PdPtCuSn [I-4m2] was studied in r2SCAN, where its optical reflectivity R at 450 nm equals 48 %, its optical reflectivity R at 550 nm equals 49 %, its optical reflectivity R at 633 nm equals 53 % and its optical reflectivity R at 650 nm equals 54 %.

ZrTeSe [P3m1] was studied in r2SCAN+rVV10, where its optical reflectivity R at 450 nm equals 22 %, its optical reflectivity R at 550 nm equals 40 %, its optical reflectivity R at 633 nm equals 52 % and its optical reflectivity R at 650 nm equals 54 %.

ZrBeHg [Cmcm] was studied in r2SCAN, where its optical reflectivity R at 450 nm equals 68 %, its optical reflectivity R at 550 nm equals 66 %, its optical reflectivity R at 633 nm equals 62 % and its optical reflectivity R at 650 nm equals 61 %.

Y₄PtAsSe₂ [P2/m] was studied in r2SCAN, where its optical reflectivity R at 450 nm equals 32 %, its optical reflectivity R at 550 nm equals 27 %, its optical reflectivity R at 633 nm equals 19 % and its optical reflectivity R at 650 nm equals 18 %.

Within r2SCAN, SrCa5Mg3 [P63/mcm] is found to have an optical reflectivity R at 450 nm of 59 %, an optical reflectivity R at 550 nm of 62 %, an optical reflectivity R at 633 nm of 75 % and an optical reflectivity R at 650 nm of 77 %.

Y4HfN5 [I4] was studied in r2SCAN, where its optical reflectivity R at 450 nm equals 23 %, its optical reflectivity R at 550 nm equals 13 %, its optical reflectivity R at 633 nm equals 5 % and its optical reflectivity R at 650 nm equals 4 %.

Ca₂AgAu₃Zn₄ [P-4m2] was studied in r2SCAN, where its optical reflectivity R at 450 nm equals 72 %, its optical reflectivity R at 550 nm equals 74 %, its optical reflectivity R at 633 nm equals 80 % and its optical reflectivity R at 650 nm equals 80 %.

Zr [R-3m] was studied in r2SCAN, where its optical reflectivity R at 450 nm equals 59 %, its optical reflectivity R at 550 nm equals 59 %, its optical reflectivity R at 633 nm equals 60 % and its optical reflectivity R at 650 nm equals 60 %.

Within r2SCAN, Y12Ni5In [Immm] is found to have an optical reflectivity R at 450 nm of 51 %, an optical reflectivity R at 550 nm of 53 %, an optical reflectivity R at 633 nm of 53 % and an optical reflectivity R at 650 nm of 55 %.

Within r2SCAN, SrLa₃Pd₈ [P3m1] is found to have an optical reflectivity R at 450 nm of 52 %, an optical reflectivity R at 550 nm of 53 %, an optical reflectivity R at 633 nm of 53 % and an optical reflectivity R at 650 nm of 54 %.

Within r2SCAN, Pd5AuBi2 [Pmma] is found to have an optical reflectivity R at 450 nm of 55 %, an optical reflectivity R at 550 nm of 52 %, an optical reflectivity R at 633 nm of 55 % and an optical reflectivity R at 650 nm of 55 %.

Ba₂Pt₆ZnB [R-3m] was studied in r2SCAN, where its optical reflectivity R at 450 nm equals 50 %, its optical reflectivity R at 550 nm equals 51 %, its optical reflectivity R at 633 nm equals 53 % and its optical reflectivity R at 650 nm equals 52 %.

Within r2SCAN, NiCu2Zn [P4/mmm] is found to have an optical reflectivity R at 450 nm of 64 %, an optical reflectivity R at 550 nm of 68 %, an optical reflectivity R at 633 nm of 63 % and an optical reflectivity R at 650 nm of 62 %.

AgGeTeSe [P4mm] was studied in r2SCAN+rVV10, where its optical reflectivity R at 450 nm equals 41 %, its optical reflectivity R at 550 nm equals 47 %, its optical reflectivity R at 633 nm equals 29 % and its optical reflectivity R at 650 nm equals 27 %.

IrCuSn₂ [P-3m1] was studied in r2SCAN, where its optical reflectivity R at 450 nm equals 58 %, its optical reflectivity R at 550 nm equals 57 %, its optical reflectivity R at 633 nm equals 59 % and its optical reflectivity R at 650 nm equals 59 %.

Within r2SCAN, Rh₆Ga₅Si [Immm] is found to have an optical reflectivity R at 450 nm of 47 %, an optical reflectivity R at 550 nm of 47 %, an optical reflectivity R at 633 nm of 46 % and an optical reflectivity R at 650 nm of 47 %.

Within r2SCAN, Mg5Cu2Ga5 [C2/m] is found to have an optical reflectivity R at 450 nm of 73 %, an optical reflectivity R at 550 nm of 71 %, an optical reflectivity R at 633 nm of 71 % and an optical reflectivity R at 650 nm of 72 %.

Within r2SCAN, Pd₅PbSi [P4/mmm] is found to have an optical reflectivity R at 450 nm of 57 %, an optical reflectivity R at 550 nm of 62 %, an optical reflectivity R at 633 nm of 63 % and an optical reflectivity R at 650 nm of 64 %.

La₆P₂Te₃Se [C2/m] was studied in r2SCAN+rVV10, where its optical reflectivity R at 450 nm equals 25 %, its optical reflectivity R at 550 nm equals 21 %, its optical reflectivity R at 633 nm equals 12 % and its optical reflectivity R at 650 nm equals 11 %.

Within r2SCAN, Ba₂AgIn₃Sn₄ [P-4m2] is found to have an optical reflectivity R at 450 nm of 58 %, an optical reflectivity R at 550 nm of 56 %, an optical reflectivity R at 633 nm of 58 % and an optical reflectivity R at 650 nm of 58 %.

Within r2SCAN, Mg₅Ir₂ [P6₃/mmc] is found to have an optical reflectivity R at 450 nm of 53 %, an optical reflectivity R at 550 nm of 53 %, an optical reflectivity R at 633 nm of 57 % and an optical reflectivity R at 650 nm of 58 %.

Mg₃Ru₂Ga₃ [P-62m] was studied in r2SCAN, where its optical reflectivity R at 450 nm equals 44 %, its optical reflectivity R at 550 nm equals 47 %, its optical reflectivity R at 633 nm equals 53 % and its optical reflectivity R at 650 nm equals 54 %.

Within r2SCAN, Sr₂PdPt₄As₃ [P-4m2] is found to have an optical reflectivity R at 450 nm of 48 %, an optical reflectivity R at 550 nm of 49 %, an optical reflectivity R at 633 nm of 45 % and an optical reflectivity R at 650 nm of 44 %.

CaPaNi2P2 [P-3m1] was studied in r2SCAN, where its optical reflectivity R at 450 nm equals 41 %, its optical reflectivity R at 550 nm equals 51 %, its optical reflectivity R at 633 nm equals 49 % and its optical reflectivity R at 650 nm equals 49 %.

Sc3Rh4Al [R-3m] was studied in r2SCAN, where its optical reflectivity R at 450 nm equals 34 %, its optical reflectivity R at 550 nm equals 44 %, its optical reflectivity R at 633 nm equals 53 % and its optical reflectivity R at 650 nm equals 55 %.

Within r2SCAN, BiMgTeO₆ [P-31c] is found to have an optical reflectivity R at 450 nm of 18 %, an optical reflectivity R at 550 nm of 17 %, an optical reflectivity R at 633 nm of 13 % and an optical reflectivity R at 650 nm of 13 %.

Within r2SCAN, Th₂Cd₃Sn₃ [Pmmm] is found to have an optical reflectivity R at 450 nm of 57 %, an optical reflectivity R at 550 nm of 63 %, an optical reflectivity R at 633 nm of 65 % and an optical reflectivity R at 650 nm of 65 %.

La₂AgBi₄ [P-4m2] was studied in r2SCAN+rVV10, where its optical reflectivity R at 450 nm equals 44 %, its optical reflectivity R at 550 nm equals 42 %, its optical reflectivity R at 633 nm equals 42 % and its optical reflectivity R at 650 nm equals 41 %.

PdPt2B [Pnma] was studied in r2SCAN, where its optical reflectivity R at 450 nm equals 51 %, its optical reflectivity R at 550 nm equals 55 %, its optical reflectivity R at 633 nm equals 59 % and its optical reflectivity R at 650 nm equals 60 %.

Within r2SCAN, TaNi₂Pd [I4/mmm] is found to have an optical reflectivity R at 450 nm of 57 %, an optical reflectivity R at 550 nm of 55 %, an optical reflectivity R at 633 nm of 55 % and an optical reflectivity R at 650 nm of 55 %.

Y2Ir4InSn3 [P-4m2] was studied in r2SCAN, where its optical reflectivity R at 450 nm equals 45 %, its optical reflectivity R at 550 nm equals 50 %, its optical reflectivity R at 633 nm equals 50 % and its optical reflectivity R at 650 nm equals 50 %.

YRu₂IrC [P4/mmm] was studied in r2SCAN, where its optical reflectivity R at 450 nm equals 56 %, its optical reflectivity R at 550 nm equals 52 %, its optical reflectivity R at 633 nm equals 48 % and its optical reflectivity R at 650 nm equals 47 %.